Q: What does r2SCAN+U give for Ni2Ti3V(PO4)6 (P1)?
A: The opposite-spin valence band edge below the VBM is 0.92 eV and the absolute difference between majority- and minority-spin CBM energies is 0.02 eV.

Q: What does r2SCAN+rVV10 give for TlK$_{6}$Br$_{8}$ (P$\bar{3}$1m, #162)?
A: The energy separation to the next valence band of the same spin is 0.81 eV.